Simulation summary

| Crystal | System | Method | Remark | (-1/-2) charge transition level above the VBM of 4H-SiC [eV] |
|---|---|---|---|---|
| interstitial C near the interface of SiO2 on 4H-SiC(11-20) | 0.9 Å into the amorphous SiO2 from interface 1, bonded to 1 C + 1 O at charge +2, bonded to 1 O at charge -2 | r2SCAN | one site in one model; a metastable level in HSE06; includes a wider rearrangement of the stack; the defect moves or rebonds away from this site; not converged with the cell's size; its depth differs with its charge; the same calculation in HSE06 missed its lab check | 2.24 |